Simulation summary

[PBEsol] w-BN, In_B center, site fraction 1/36 (remark: doubtful: the cell isn't fully relaxed): substitutional energy = 9.6 eV
[r²SCAN+D3(BJ)-ATM+SOC] In8PCAs6 (P1), close pair (remark: doubtful: it includes the strain energy of another functional's geometry): defect pairing energy (negative when pairing is favourable) = 0.056 eV
[vdW-DF3-opt1] Nb4AsP3 (No. 8), Ge_As center (site 2 of 2), site fraction 1/4: N(E) within ~0.4 eV of EF = 0.397 states/eV per atom
[vdW-DF3-opt1] TaNi4Ga(100) slab (No. 12), 6.4 Å thick layer: N(E) within ~0.2 eV of EF = 0.647 states/eV per atom
[HSE06] Ba4GeBr4(110) slab (No. 12), 13.5 Å thick layer: surface energy σ = 0.4 J m-2
[r²SCAN] Sr6HfO8 (Fm-3m): electron effective mass m* = 0.51 m₀
[SCAN] CdAs2 (No. 33) (remark: doubtful: it includes the strain energy of another functional's geometry): E_form = -0.1 eV per atom [measured: CdAs2 (tetragonal, I4122): formation enthalpy -17.5 kJ/mol (298 K)]
[HSE06+D3(BJ)] VSn2TaTe8 (No. 10): magnetization M = 0.1 μB/atom